We ran DFT (r2SCAN) on interstitial Mn (Mn(i)) diffusion in θ-Al2O3 (path: the lowest for long-range travel along one line, charge +2) (remark: the supercell may bias an open shell's anisotropy; not checked against measurements) and found that its strain derivative of the migration barrier for biaxial strain in the (001) plane (tensile positive) is -89 meV/% and its dE_m/dε (uniaxial stress ∥ [100], tensile ε > 0) is -4 meV/%. When interstitial Ta (Ta(i)) diffusion in A-type La2O3 (path: the lowest for long-range travel within one plane, charge +2) is calculated with DFT (PBEsol) (remark: a rival form or path lies close; the supercell may bias an open shell's anisotropy; not checked against measurements), the strain derivative of the migration barrier for biaxial strain in the (001) plane (tensile positive) is -63 meV/%, the smallest signed change in migration barrier per unit tensile strain over all orientations, uniaxial stress along [100] is -38 meV/% and the largest (most positive) strain coefficient of the migration energy among orientations, under uniaxial tension along [100] is 17 meV/%.